Task: estimate the r2SCAN-L result for Hf5Pt3 (P-4m2) (on the lattice of Ti5Pt3) (remark: doubtful).
Answer: mean density of states in a window of roughly ±0.2 eV centred on E_F 0.576 states/eV per atom

Q: What does DFT-LDA give for ordered W1.5Mo0.5SiC3 (P3m1)?
A: The E_form is 0.4 eV/atom.

Q: What does r2SCAN meta-GGA give for Sc3Zn2Cd (P4/mmm)?
A: The cell volume per atom is 20 Å^3/atom.

Task: estimate the r2SCAN meta-GGA result for TiAuIn2 (P4/mmm) (-3.6% uniaxial strain along [001]).
Answer: minimum optical phonon frequency ω_min at the Γ point (imaginary modes negative) 55.32 cm^-1

Q: What does r2SCAN0+SOC give for NaTl3Br4 (Cmmm) (+3% uniaxial strain along [010], other dimensions held)?
A: The calculated E_gap is 3.4 eV.

Q: What does DFT (PBEsol) give for CdSiGeO5 (C2/c)?
A: The low-frequency dielectric constant is 12.

Task: estimate the PET-OMat-S (machine-learned potential) result for ordered In0.6Al0.4As0.2Sb0.8 (R3m).
Answer: cell volume per atom 33 Å^3/atom

Task: estimate the DFT (PBEsol) result for SrCaIr4Ge4 (Cmmm) (+1.5% biaxial strain in the (001) plane, other dimensions held).
Answer: minimum optical phonon frequency ω_min at the Γ point (imaginary modes negative) 74.12 cm^-1

Task: estimate the DFT (PBEsol) result for Cu3Sn (I4/mmm) (on the lattice of Cu3Ge).
Answer: bulk resistivity × MFP, basal plane 8.619 10⁻¹⁶ Ω m²

Task: estimate the HSE06 hybrid DFT result for Sc2AuIn (P4/mmm) (remark: doubtful).
Answer: average electron speed at the Fermi level 6.132 10⁵ m/s

Task: estimate the HSE06 hybrid DFT result for RbHS (P21/m) (on the lattice of KHS).
Answer: calculated E_gap 4.6 eV

Q: What does DFT (PBEsol) give for NaLa2TaS3O3 (Pc)?
A: The E_form is -2.4 eV/atom.